SrNi5 (space group P6/mmm), u: 8.5, double counting: fixed, kelvin: 600
functional: PBEsol+DMFT at 600 K with U = 8.5 eV and a fixed double counting, paramagnetic
DMFT bandgap Eg in the PM phase: 0.0 eV
DFT+DMFT mass enhancement factor: 2.3
coefficient of the T-linear electronic heat capacity per formula unit in DMFT: 60.2 mJ/(mol K²)
maximum single-axis long-lived local moment of the paramagnetic phase from DMFT: 0.4 Bohr magnetons
largest unscreened (instantaneous) local moment along one axis within DMFT: 1.01 Bohr magnetons